Simulation summary

Q: What does r2SCAN give for AuCaGe2 in Cmcm, no. 63 (on the lattice of SrAuGe2)?
A: The mean nearest-neighbor separation is 2.757 Å and the mean distance between the calcium site and the 14 closest atoms is 3.426 Å.